When alpha-Sn [No. 227] is calculated with PBE, the D_calc is 5.347 g/cm^3, the average nearest-neighbor distance is 2.882 Å, the a-axis length is 6.656 Å and the min. NN distance for Sn is 2.882 Å. When it is measured, the density is 5.76 g/cm³ (grey, 298 K) and a = 6.48 Å (α).
We ran r2SCAN on chalcopyrite GaAgTe₂ and found that its D_calc is 5.860 g/cm^3, its average nearest-neighbor distance is 2.679 Å, its a-axis length is 6.357 Å, its c is 12.14 Å and its average Ag-site bond length (4 nearest neighbors) is 2.783 Å. Experiment gives it a density of 6.05 g/cm³ (chalcopyrite, X-ray) and a = 6.301, c = 11.96 Å (chalcopyrite, 298 K).
When CoIrSi₂ [No. 26] is calculated with PBE, the D_calc is 9.888 g/cm^3, the average nearest-neighbor distance is 2.309 Å, the a-axis length is 3.025 Å, the b-axis lattice constant is 6.215 Å, the c is 5.491 Å and the average Co-site bond length (10 nearest neighbors) is 2.539 Å.
We ran PBE on AlGa₂N₃ [No. 119] and found that its D_calc is 5.068 g/cm^3, its average nearest-neighbor distance is 1.938 Å, its a-axis length is 3.185 Å, its c is 13.47 Å and its average N-site bond length (4 nearest neighbors) is 1.949 Å.
We ran r2SCAN on RuBiO₃ [No. 161] and found that its D_calc is 9.796 g/cm^3, its average nearest-neighbor distance is 2.114 Å, its a-axis length is 5.748 Å, its c is 12.73 Å and its average Ru-site bond length (6 nearest neighbors) is 2.059 Å.
When Zr2GeO6 [P-3m1] is calculated with PBE, the D_calc is 6.147 g/cm^3, the average nearest-neighbor distance is 2.120 Å, the a-axis length is 3.555 Å, the c is 8.666 Å and the average Ge-site bond length (8 nearest neighbors) is 2.113 Å.
We ran PBEsol on ZnSrBaO₃ [No. 44] and found that its D_calc is 5.780 g/cm^3, its average nearest-neighbor distance is 2.196 Å, its a-axis length is 3.608 Å, its b-axis lattice constant is 4.146 Å, its c is 13.00 Å and its average Zn-site bond length (4 nearest neighbors) is 2.034 Å.
We ran PBEsol on WNbO₅ [No. 38] and found that its D_calc is 6.331 g/cm^3, its average nearest-neighbor distance is 1.909 Å, its a-axis length is 3.817 Å, its b-axis lattice constant is 3.794 Å, its c is 12.92 Å and its average Nb-site bond length (6 nearest neighbors) is 1.999 Å.